formula & symmetry & theory & result \\
\hline
monoclinic Hf$_{2}$Pd$_{6}$Au & C2/m & DFT-r2SCAN & Bader volume averaged over Hf sites 12.6 Å3; Bader volume averaged over Pd sites 16.8 Å3; Bader volume averaged over Au sites 19.1 Å3 \\
Ni3SiS4 & C2 & DFT-HSE06 & calculated minimum direct band gap 1.21 eV \\
cubic KHgTlSe & F$\bar{4}$3m & DFT-HSE06 & calculated minimum direct band gap 1.71 eV; calculated band gap with SOC 1.22 eV; calculated minimum vertical band gap in the presence of SOC 1.22 eV \\
Ag2ThF6 & Immm, #71 & DFT-r2SCAN & cell volume per atom 15.7 Å3/atom \\
Y3CmS6 & P21/m & DFT-r2SCAN & average electron effective mass 0.81 m_e \\
trigonal AlSiCN & P3m1 & GW (G0W0 from r2SCAN) & calculated band gap 4.92 eV \\
tetragonal Sr$_{2}$TaMoO$_{6}$ & I4/m & r2SCAN+U & magnetic moment per atom 0.00 Bohr magnetons per atom \\
Rb4Zr6BCl18 & C2/m & r2SCAN+rVV10 & m$_{e}$* (DOS) 6.8 m_e; N$_{c}$ at 300 K 4.5e+20 cm^-3; E(next same-spin CB) − E(lowest CB) 1.14 eV; opposite-spin CB edge relative to the overall CB minimum 1.07 eV; hole effective mass m$_{h}$* 10 m_e; valence band DOS mass 5.4 m_e \\
monoclinic MgAg$_{5}$Ga$_{6}$ & C2/m & DFT-r2SCAN & ε$_{2}$^inter(0.5 eV) 138; ε$_{2}$^inter(0.75 eV) 54; ε$_{2}$^inter(1 eV) 35; ε$_{2}$^inter(1.25 eV) 26; ε$_{2}$^inter(1.5 eV) 23; ε$_{2}$^inter(2 eV) 14 \\
orthorhombic Mn$_{7}$C$_{3}$ & Pnma & DFT-r2SCAN & maximum spin moment within an atomic sphere 3.10 μB; energy by which the best altermagnetic configuration is favored over the best non-altermagnetic one -87 meV per magnetic atom \\
monoclinic CaHClF$_{2}$ & P2$_{1}$/m & DFT-HSE06 & calculated band gap 7.25 eV \\
tetragonal Ca$_{2}$Rh$_{4}$Ga$_{3}$Sn & P$\bar{4}$m2 & DFT-r2SCAN & cell volume per atom 18.9 Å3/atom \\
In2PaTaO8 & Cmmm & DFT-r2SCAN & average electron effective mass 12.00 m_e \\
tetragonal La$_{4}$YS$_{5}$ & I4/m & DFT-r2SCAN & shear modulus 42.1 GPa; E 109 GPa; Poisson's ratio σ 0.29; mass density 5.42 g/cm³; K 86.7 GPa; A^U 2.4 \\
monoclinic Y$_{2}$Si$_{4}$CN$_{6}$ & P2$_{1}$/c & DFT-HSE06 & calculated minimum direct band gap 4.38 eV; calculated band gap with SOC 4.35 eV \\
monoclinic Ag$_{4}$AuZn$_{10}$ & C2/m & DFT-r2SCAN & lightness (L*) 89; CIELAB a* 5; CIELAB b* 3; C* 6 \\
orthorhombic Ni$_{8}$ZnSi$_{2}$ & Immm & DFT-r2SCAN & mean Bader charge on nickel atoms -0.16 e; mean Bader charge on zinc atoms 0.29 e; mean Bader charge on silicon atoms 0.51 e \\
Sr2SiO4 & P21/m & DFT-r2SCAN & cell volume per atom 14.8 Å3/atom \\
orthorhombic Mg$_{6}$In$_{5}$Bi & Cmmm & DFT-r2SCAN & Bader volume averaged over Mg sites 8.5 Å3; Bader volume averaged over In sites 37.5 Å3; Bader volume averaged over Bi sites 42.7 Å3 \\
monoclinic Ca$_{8}$Pd$_{2}$Sb & C2/m & DFT-r2SCAN & PDOS(E$_{F}$) of calcium 3d orbitals per eV per atom of Ca 0.46; PDOS(E$_{F}$) of palladium 4d orbitals per eV per atom of Pd 0.074; PDOS(E$_{F}$) of antimony 5s orbitals per eV per atom of Sb 0.016; PDOS(E$_{F}$) of antimony 5p orbitals per eV per atom of Sb 0.17 \\
cubic Mn & P4$_{1}$32 & DFT-r2SCAN & lightness (L*) 78; CIELAB a* 1; CIELAB b* 3; C* 3 \\
orthorhombic BaSr$_{4}$Fe$_{5}$O$_{15}$ & Cmmm & r2SCAN+U & μ_0M_s 0.80 T; spin polarisation P(E$_{F}$) 90 % \\
ScZr2TiO & P4/mmm & DFT-r2SCAN & V$_{zz}$(O) -1.57 ×10²¹ V/m²; oxygen electric field gradient (EFG) asymmetry parameter 0.00; magnitude of the O quadrupole coupling constant 0.970 MHz; highest NQR transition frequency for O 0.291 MHz \\
rhombohedral Sb$_{8}$Te$_{9}$ & R$\bar{3}$m & r2SCAN+rVV10 & PDOS(E$_{F}$) of antimony 5s orbitals per eV per atom of Sb 0.001; PDOS(E$_{F}$) of antimony 5p orbitals per eV per atom of Sb 0.014; PDOS(E$_{F}$) of tellurium 5s orbitals per eV per atom of Te 0.002; PDOS(E$_{F}$) of tellurium 5p orbitals per eV per atom of Te 0.004 \\